Formula	Symmetry	Case	Method	Remark	Highest zone-center phonon frequency [cm-1]
Nb-Mo compound NbMo2	Cmcm, no. 63	at 4 GPa	r2SCAN	without LO-TO splitting	270
indium gallium aluminum antimonide In2GaAlSb4	Amm2, no. 38	-	r2SCAN	without LO-TO splitting	303
Ba-Au compound BaAu	P63/mmc, no. 194	-	HSE03	without LO-TO splitting	131
YScCSe	P-6m2	-	HISS	without LO-TO splitting	599
barium aluminum niobium oxide Ba2AlNbO6	Fm-3m, no. 225	+2% uniaxial strain along [111]	PBEsol	without LO-TO splitting	747
Ru3Ir2Ag	P3m1	-	MACE-MPA-0 (machine-learned potential)	without LO-TO splitting	192
rhodium aluminum sulfide RhAl3S6	R-3, no. 148	+1.6% uniaxial strain along [0001]	PBEsol	without LO-TO splitting	396
ZrAuCuSn	F-43m	-	PBEsol	without LO-TO splitting	136